DFT results

cubic InP (F-43m), Hᵢ, charge 0, spin 1/2, about C3v symmetry, nucleus: P with 4 In at 2.55 to 2.58 Å, 2.58 Å from the atom with the most spin, mean of 3 alike / HSE (remark: this charge is never the stable one; the isotropic part lacks core polarization) / principal ³¹P hyperfine value (smallest in size): 146 MHz / principal ³¹P hyperfine value (middle in size): 149 MHz / principal ³¹P hyperfine value (largest in size): 203 MHz